Simulation summary

wurtzite Al0.75Sc0.25N with Zr on 18.8% of the cation sites and compensating vacancies on 6.25% of the cation sites, stress-free, one quasi-random Al24Sc12Zr9N48 cell by r²SCAN+rVV10 => longitudinal sound speed along c at open circuit 7.57 km/s
In-site-doped InAs (F-43m) with 5.6×10²⁰ Zn atoms per cm³ (3.12% of that sublattice), without spin-orbit coupling, r2SCAN+rVV10 cell size and shape kept as before doping, periodically spaced neutral dopants by TASK on r²SCAN geometries (remark: not checked against measurements) => shift of the valence band edge on doping (aligned at the host's cores) 0.056 eV, spectral weight kept by the valence band edge 99 %, share of the valence band edge on Zn 1.3 %, shift of the conduction band edge on doping (aligned at the host's cores) 0.059 eV, spectral weight kept by the conduction band edge 100 %, share of the conduction band edge on Zn 1.3 %
H-covered Si(001)-2×1, reaction Ge2H6(g) + H* → GeH3* + GeH4(g) (exchange with a surface group; the molecule's Ge atom gives one of its own H atoms to the leaving group, and takes the surface's) at a surface Si atom, periodic surface cell, 2.36 nm² by transition-state theory on rev-vdW-DF2//r²SCAN+rVV10 (remark: not checked against measurements; a lower path may exist) => log10 of the rate constant of crossing the barrier in s⁻¹ (from the adsorbed state, 800 °C) 5.8
a-InGaZnO<sub>4</sub> surface, no adsorbates, etch step *GaF2 + HF(g) → *GaF2-F + H (on 1 O) (HF splitting its H-F bond; once the site has reacted with 2 HF), 1.16 nm^2 surface supercell by RPBE//r²SCAN+rVV10 (remark: not checked against measurements; a lower path may exist; a surface atom is also pulled from its site; one patch of a glass that a learned potential made) => activation barrier (from the adsorbed state) 0.59 eV, transition-state energy (relative to the separated reactants) 0.30 eV
monoclinic P21/c ZrO<sub>2</sub> co-doped with La (6.25%) and Ta (6.25%) on the cation sublattice, polar-phase (001) in-plane lattice, ε<sub>∥</sub> = -2%, this phase in its lowest-energy epitaxial orientation, single quasirandom Zr<sub>28</sub>La<sub>2</sub>Ta<sub>2</sub>O<sub>64</sub> supercell by DFT-r2SCAN (remark: not checked against measurements) => mean static permittivity (at fixed strain) 21.2, static permittivity normal to the film (at fixed strain, with its long axis along the film's normal and its twofold axis in the film's plane) 17.3, mean optical permittivity 4.87, lowest principal static permittivity (at fixed strain) 17.0, middle principal static permittivity (at fixed strain) 22.1, highest principal static permittivity (at fixed strain) 24.5
bixbyite In<sub>2</sub>O<sub>3</sub>, point defect Bi<sub>In</sub>, Wyckoff 24d, CN = 6 (O), d<sub>avg</sub> = 2.19 Å by r²SCAN with HSE06 band edges => zero phonon line (hole capture at charge +1) 1.57 eV, relaxation energy (hole capture at charge +1) 0.77 eV, mean phonon energy (hole capture at charge +1) 59 meV, lower bound on the Huang Rhys factor (hole capture at charge +1) 13.2, classical barrier to nonradiative capture (hole capture at charge +1) 0.20 eV, emission width at 300 K (hole capture at charge +1) 0.56 eV
a parallel bilayer of boron phosphide on WS2 sliding from AbA Bc to AbA Ca stacking, sites lettered from the bottom, anions in capitals, strained to a common lattice by DFT (LDA) (remark: not checked against measurements; the LDA lacks long-range dispersion) => interlayer binding energy (in AbA Bc stacking) 13.23 meV/Å²
SiHF<sub>3</sub>(a) → SiHF<sub>2</sub>(a) + F(a) on the Ir(211) facet by optB88-vdW//rev-vdW-DF2 (remark: not checked against measurements) => reaction energy (each species adsorbed separately) -0.01 eV
interstitial fluorine in amorphous indium gallium zinc oxide (In:Ga:Zn = 10:1:1), site where it relaxes to a fluoride ion in the -1 charge state, d(F–In) = 2.16, 2.23, 2.34 Å, E<sub>F</sub> = E<sub>C</sub>, μ_F = ½E(F<sub>2</sub>) by HSE06 (relaxed in HSE06) (remark: a learned potential made the glass; not checked against measurements; one site in one model) => formation energy (charge -1) -2.93 eV
neutral Ge atom interacting with a neutral Sb atom in vacuum, lowest-energy electronic solution found by scalar-relativistic r²SCAN => highest occupied orbital energy (1.3 Å apart) -4.21 eV, highest occupied orbital energy (1.4 Å apart) -4.65 eV, highest occupied orbital energy (1.5 Å apart) -5.06 eV, highest occupied orbital energy (1.6 Å apart) -5.42 eV, highest occupied orbital energy (1.8 Å apart) -6.01 eV, highest occupied orbital energy (2 Å apart) -6.13 eV
W native oxide, modeled as a-WO<sub>3</sub> with 4.1 OH/nm², reaction [C2H3O2]* + HfCl4 → Cl* + [C2H3O2]HfCl3 at a full inhibitor layer of acetic acid (bound by AcOH + OH* → C2H3O2* + H2O; 3.4 per nm²), less one molecule per cell,, simulation cell cross-section 1.46 nm² by optB88-vdW//r²SCAN+rVV10 (remark: not checked against measurements; one patch of a glass that a learned potential made) => reaction energy (from the separated reactants to the separated products) -0.13 eV
rocksalt MgO with 8 Mg replaced by Be in a supercell of 16 formula units, minimum-energy configuration among those sampled, fully optimized, P1 symmetry, a ≤ b ≤ c in pseudocubic notation by DFT-PBEsol (remark: the same calculation in PBEsol on the r2SCAN+rVV10 structure missed its lab check; the rock-salt cell is probably only metastable; the rock-salt cell is far from its ideal form) => optical permittivity along a 3.06, optical permittivity along b 3.04, optical permittivity along c 3.06
gas-phase abstraction reaction of WO<sub>2</sub>Cl<sub>2</sub> with SiH<sub>3</sub> to give WO<sub>2</sub>Cl and SiH<sub>3</sub>Cl by ωB97X-D3(BJ) => Hirshfeld charge on the W in the first product 0.77 e, Si-Cl distance (new bond in the second product) 2.05 Å, Si-Cl Mayer bond order (new bond in the second product) 1.13, Hirshfeld charge on the Si in the second product 0.34 e
the gas-phase dissociative electron attachment e⁻ + MoOCl(OEt) → MoO(OEt)⁻ + Cl by r²SCAN-D4//ωB97X-D3(BJ) (remark: not checked against measurements) => thermochemical threshold energy at 0 K 3.63 eV
amorphous mixed oxide of indium, gallium and zinc in the atomic proportions 5:1:6, O atom (bonded to 2 In and 1 Ga; to 1 In, 1 Ga and 1 Zn without the defect; 3.82 Å from the defect) at an O vacancy holding two H (charge 0; as two H on metals; the missing O was bonded to 2 In and 1 Ga; nearest metals Ga at 1.8 Å, In at 2.1 Å, Zn at 3.0 Å, In at 3.2 Å and Zn at 3.4 Å) by HSE06 on r²SCAN geometries (remark: such values missed their lab check; a learned potential made the glass; includes a lasting rearrangement of the glass) => quadrupole coupling C_Q of ¹⁷O 5.74 MHz
amorphous SiO<sub>2</sub> with 4.1×10¹⁴ OH/cm², reaction O-[C6H15Si]* + HfCp(NMe2)3 → O-Hf(C5H5)(NMe2)2* + [C6H15Si]NMe2 (HfCp(NMe2)3 = (cyclopentadienyl)tris(dimethylamido)hafnium) at a full inhibitor layer of butyl(dimethylamino)dimethylsilane (bound by SiMe2(nBu)(NMe2) + H* → SiC6H15* + C2H7N; 2.1 per nm²), less one molecule per cell,, simulation cell cross-section 1.45 nm² by rev-vdW-DF2//r²SCAN+rVV10 (remark: not checked against measurements; one patch of a glass that a learned potential made; the separated products may be too high; the slab has a lower form) => reaction energy (from the separated reactants to the separated products) -0.43 eV